Crystal & Symmetry & Case & Method & Calculated band gap [eV] \\
\hline
C$_{2}$SiSn & P$\bar{4}$m2 & - & GW (G0W0 from PBE) & 1.70 \\
CGe$_{3}$ (11$\bar{2}$0) surface & P$\bar{6}$m2 & film 9.0 angstroms in thickness & DFT-PBEsol & 0.00 \\